According to DFT (LDA), CN₃NbTi₃ (#99) has a density of states within about 0.2 eV of the Fermi level of 0.397 states/eV per atom.
According to WC, EuGe2-type calcium disilicide has a density of states within about 0.2 eV of the Fermi level of 0.197 states/eV per atom and a mean Fermi velocity of 6.452 10⁵ m/s.